Simulation summary

formula	system	theory	binding energy from the valence band top [eV]	binding energy shift [eV]	initial state part of the shift [eV]	screening part of the shift [eV]
gamma-Bi₂MoO₆	Bi 4f, reference: bismuth, in space group 166	DFT (r2SCAN)	157.04	0.04	-1.19	1.23